DFT results

We ran r²SCAN with half a core hole on an O atom (neighbours Ga at 1.84 Å (which has 4 O), Ga at 1.85 Å (4 O), In at 2.15 Å (6 O)) in non-crystalline InGaZnO<sub>4</sub> formed by cooling at 3 kelvin per picosecond (defect-free, quenched sample 2, 1 eV broadening, energy scale calibrated to ZnO's measured peak) (remark: not checked against measurements; a learned potential made the glass) and found that its O K-edge absorption intensity at the top of peak 1 of 3 (as a cross section) is 0.84 Mb, its O K-edge XANES peak height (absolute cross section, 2nd of 3 peaks) is 1.24 Mb and its maximum cross-section of the 3rd of 3 peaks in the O K-edge absorption spectrum is 0.49 Mb.